Simulation summary

According to PBEsol (partly with r²SCAN force constants) + T-matrix and Boltzmann transport, S_C in 4H-silicon carbide (4H polytype, C(h) site, q = 0, defect concentration 1×10²⁰ cm⁻³) (remark: the same calculation in r2SCAN missed its lab check; from a small supercell, whose images affect the defect strongly) has an average phonon-defect scattering rate at 2 THz of 0.22 ns⁻¹, an average phonon-defect scattering rate at 3 THz of 1.3 ns⁻¹, an average phonon-defect scattering rate at 4 THz of 6.1 ns⁻¹, an average phonon-defect scattering rate at 6 THz of 120 ns⁻¹, an average phonon-defect scattering rate at 8 THz of 130 ns⁻¹ and an average phonon-defect scattering rate at 12 THz of 85 ns⁻¹.